Calculated properties

According to hybrid DFT (HSE06), a substitutional Al impurity at the Hg site (AlHg) in HgAs$_{2}$ (P$\bar{3}$m1) (16.7% Al doping) has a calculated HOMO-LUMO gap of 0.000 eV.
At the DFT-PBEsol level, a neutral Cu interstitial (Cu$_{\mathrm{i}}$) in CuRhF$_{6}$ (P$\bar{3}$1c) (48-atom supercell) shows a calculated HOMO-LUMO gap of 0.000 eV.